Simulation summary

[PBEsol ΔSCF on r²SCAN+rVV10 geometries] hydroxylated (-111) surface of monoclinic HfO₂ with 2.3 terminal and 2.3 bridging OH groups per nm², Hf atom (in C12H14Hf; bonded to 10 C, and to 2 O of the surface) of the adsorbed product of the step O-H* + O-Hf(MeCp)2(OMe)* → (O)2Hf(MeCp)2* + MeOH (earlier: Hf(MeCp)2Me(OMe) binds at O-H and loses Me as CH4), coverage = 0.76/nm2 (remark: its lab check passed, but had no case like this; its calibration, in a metal, may not carry over; the product may have lower forms; less sure for a transition metal in a compound): Hf 4f7/2 XPS binding energy referred to the vacuum level of the surface before adsorption and calibrated to a single measured peak = 20.97 eV